Compound & Space group & Case & Functional & Remark & Result \\
\hline
Sc$_{4}$C$_{2}$SbTe & P$\bar{6}$m2 & - & SevenNet-0 (machine-learned potential) & - & bulk modulus 81 GPa \\
Au2SnSb & R-3m & +1.5% biaxial strain in the (11-20) plane & rMS-RPBEl & - & density of states within about 0.2 eV of the Fermi level 0.452 states/eV per atom; mean Fermi velocity 10.09 10⁵ m/s \\
HfPdCuSn2 & I-4m2 & - & DFT-PBEsol & - & volume 18.9 Å³/atom \\
Zn$_{2}$CaBaGe$_{2}$ & Imm2 & - & DFT-r2SCAN & - & formation energy -0.57 eV/atom \\
GeSi5C2 & R3m & - & r²SCAN+SOC & - & formation energy 0.32 eV/atom \\
PtGeSTe & C2/m & - & DFT-r2SCAN & - & volume 21.6 Å³/atom \\
GaAuSe$_{2}$ & C2 & at the lattice parameters of AuInSe$_{2}$ & DFT-HSE06 & - & computed band gap 1.19 eV \\
Be$_{4}$Na$_{4}$AsP$_{3}$ & Imm2 & - & DFT-HSE06 & - & formation energy -0.53 eV/atom \\
SnIrCa & P4/nmm & - & rev-vdW-DF2 & - & volume 23.5 Å³/atom \\
AgMg$_{2}$Eu & Cmcm & - & DFT-PBEsol & - & density 5.232 g/cm³; mean distance to the nearest neighbour 2.915 Å; lattice constant a 4.411 Å; lattice constant b 10.69 Å; lattice constant c 8.301 Å; mean distance from Ag to its 9 nearest neighbours 2.954 Å \\
MoCl$_{6}$ & P$\bar{3}$1m & - & r²SCAN+D3(BJ) & without LO-TO splitting & highest zone-center phonon frequency 388 cm-1 \\
Mo$_{4}$Nb & Fmmm & - & rVV10 & - & density of states within about 0.4 eV of the Fermi level 0.551 states/eV per atom \\